Crystal; Space group; System; Functional; Work function [eV]
Cu2VS4 (copper vanadium sulfide); P-42m; 2D slab, 2 layers; MGGAC; 6.41
Rh7Al3 intermetallic; C2/m; (110)-oriented surface, 7.8 Å film; AM05; 4.52
BaNiGe; P4/nmm; (101) surface, 11.3 Å film; BEEF-vdW; 3.32
Au2Ag3In2 intermetallic; C2/m; (100)-oriented surface, 9.6 Å film; DFT-LDA; 4.48
NbAu4; I4/m; (110) surface, 9.0 Å film; r2SCAN meta-GGA; 5.09
Nb2AgF12 (niobium silver fluoride); P-1; 2D slab, 1 layer; vdW-DF2; 8.78
CN2Sc6 (100) surface; C2/m; 13.7 Å film; DFT (PBEsol); 2.83
TbNi2Ge2 (terbium nickel germanide); I4/mmm; (100)-oriented surface, 4.0 Å film; HSE03; 4.26
GeSe3Sn; P-31m; 2D slab, 2 layers; vdW-DF3-opt2; 5.26
FeCoPtNi intermetallic; I-4m2; (100)-oriented surface, 7.3 Å film; r2SCAN meta-GGA; 4.62
ScZrZn2 intermetallic; Cmcm; (010)-oriented surface, 9.3 Å film; r2SCAN+D3(BJ)-ATM; 3.97
TiV5 intermetallic; -; (110)-oriented film, about 14 Å thick ({211} on the underlying cubic axes); BEEF-vdW; 4.01